Computed values

Compound & Symmetry & Case & Theory & Result \\
\hline
CdI$_{2}$ & - & freestanding sheet, two layers, parallel, I over I & revPBE+D3(BJ)+SOC & ionization potential 5.79 eV \\
Ge$_{4}$Si$_{2}$SnTi & P222$_{1}$ & 2 + 2 superlattice & PET-MAD-S 1.6 (machine-learned potential) & shear modulus (Hill average) 20.72 GPa; Young's modulus (Hill average) 56.21 GPa \\
ordered InSe$_{0.5}$S$_{0.5}$ & - & freestanding sheet & hybrid DFT (HSE06) & calculated band gap 2.63 eV \\
CoCu$_{2}$Ni$_{2}$Pt & P3m1 & 1 + 1 superlattice & EAM (force field) & volume 11.8 Å³ per atom \\